{"compound": "tetragonal BaNi2P4", "system": "Ni 2p3/2 XPS peak", "method": "HSE06", "binding energy below the Fermi energy [eV]": 850.66}
{"compound": "Li2BaMg2Si2", "space_group": "R-3m", "system": "Ba 3d5/2 XPS peak", "method": "HSE06", "remark": "The crystal has few states at the Fermi level, so the lifted electron may raise that level in the supercell, and the energy with it. In r2SCAN such crystals' lines lay up to 0.8 eV above those with the electron taken out", "binding energy below the Fermi energy [eV]": 776.19}
{"compound": "SrRh2P2", "space_group": "I4/mmm", "system": "P 2p XPS peak, reference: CoP, in space group 62", "method": "r²SCAN", "binding energy below the Fermi energy [eV]": 129.10, "core-level shift [eV]": -0.40, "initial-state core-level shift [eV]": -0.34, "screening contribution to the core-level shift [eV]": -0.06}
{"compound": "luzonite Cu3AsS4", "system": "Cu 2p XPS peak, reference: copper, in space group 225", "method": "r²SCAN", "binding energy below the Fermi energy [eV]": 932.62, "core-level shift [eV]": -0.08, "initial-state core-level shift [eV]": -0.69, "screening contribution to the core-level shift [eV]": 0.62}
{"compound": "BiIn2S4", "space_group": "Imma", "system": "S 2p3/2 XPS peak", "method": "HSE06", "binding energy below the Fermi energy [eV]": 161.80}
{"compound": "ruthenium dioxide", "space_group": "P4_2/mnm", "system": "Ru 3d XPS peak, reference: ruthenium, in space group 194", "method": "r²SCAN", "binding energy below the Fermi energy [eV]": 280.63, "core-level shift [eV]": 0.63, "initial-state core-level shift [eV]": 0.70, "screening contribution to the core-level shift [eV]": -0.07}
{"compound": "AlV2O4", "space_group": "I4_1/amd", "system": "V 2p3/2 XPS peak", "method": "r²SCAN+U", "binding energy below the Fermi energy [eV]": 514.66}
{"compound": "Y4C7", "space_group": "P2_1/c", "system": "C 1s XPS peak, reference: graphite, in space group 194", "method": "r²SCAN", "binding energy below the Fermi energy [eV]": 282.47, "core-level shift [eV]": -1.93, "initial-state core-level shift [eV]": -1.12, "screening contribution to the core-level shift [eV]": -0.81}
{"compound": "CaNi2As2", "space_group": "I4/mmm", "system": "Ni 2p core level, reference: NiAl, in space group 221", "method": "r²SCAN", "binding energy below the Fermi energy [eV]": 852.44, "core-level shift [eV]": -0.36, "initial-state core-level shift [eV]": -0.26, "screening contribution to the core-level shift [eV]": -0.11}
{"compound": "α-MoSi2", "space_group": "I4/mmm", "system": "Mo 3d core level, reference: molybdenum, in space group 229", "method": "r²SCAN", "binding energy below the Fermi energy [eV]": 227.55, "core-level shift [eV]": -0.35, "initial-state core-level shift [eV]": -0.50, "screening contribution to the core-level shift [eV]": 0.14}
{"compound": "Ti2GaN MAX phase", "system": "Ti 2p XPS peak, reference: titanium, in space group 194", "method": "r²SCAN", "binding energy below the Fermi energy [eV]": 454.14, "core-level shift [eV]": 0.34, "initial-state core-level shift [eV]": 0.28, "screening contribution to the core-level shift [eV]": 0.05}
{"compound": "V-phase Sc2AlSi2", "system": "Si 2p XPS peak, reference: silicon, in space group 227", "method": "r²SCAN", "binding energy below the Fermi energy [eV]": 98.68, "core-level shift [eV]": -0.11, "initial-state core-level shift [eV]": 0.20, "screening contribution to the core-level shift [eV]": -0.31}